Relaxed structures from a DFT study of the gas-phase protolysis MnCp2 + HBr → MnCpBr + CpH

They can include metastable forms and fragments. Learned potentials proposed many of the starting structures.

A free molecule (1 Br, 5 C, 5 H and 1 Mn atoms, sextet), relaxed in ωB97X-D3(BJ):
12
pbc="F F F"
Mn 0.306 -1.419 0.281
Br 0.812 -3.663 0.734
C -1.252 0.325 0.263
H -2.284 0.182 0.588
C -0.763 0.167 -1.065
H -1.354 -0.118 -1.936
C 0.629 0.47 -1.059
H 1.291 0.458 -1.926
C 0.999 0.816 0.272
H 1.995 1.114 0.603
C -0.163 0.726 1.089
H -0.215 0.944 2.157

The products' complex (1 Br, 10 C, 11 H and 1 Mn atoms, sextet), relaxed in ωB97X-D3(BJ):
23
pbc="F F F"
Mn 0.165 0.171 -0.845
C -1.083 -0.828 1.309
H -1.65 0.041 1.65
C -1.578 -1.895 0.636
H -2.613 -2.035 0.318
C -0.489 -2.909 0.429
H -0.362 -3.197 -0.627
C 0.722 -2.236 1.008
H 1.72 -2.676 1.016
C 0.367 -1.042 1.543
H 1.022 -0.354 2.079
C -0.123 2.391 -1.751
H -0.617 2.529 -2.713
C 1.269 2.201 -1.551
H 2.027 2.167 -2.334
C 1.497 2.026 -0.157
H 2.467 1.88 0.321
C 0.241 2.123 0.507
H 0.081 2.077 1.585
C -0.763 2.337 -0.48
H -1.829 2.472 -0.293
Br 0.244 -1.411 -2.642
H -0.718 -3.833 0.993
